DFT results

With SevenNet-l3i5+D3(BJ) (machine-learned potential), we obtain for LaY₃O₄F₄ [I4mm] (remark: doubtful: the cell and its end members may not have kept one structure) a ΔH_mix relative to YOF (P4/nmm) and LaOF (P4/nmm) of 14.18 meV atom⁻¹.